V [Im-3m] (started as R-3m) was studied in GAM, where its density of states within about 0.2 eV of the Fermi energy equals 1.831 states/eV per atom, its average band velocity magnitude at EF equals 3.733 10⁵ m/s and its energy relative to bcc equals 0.24 meV/atom.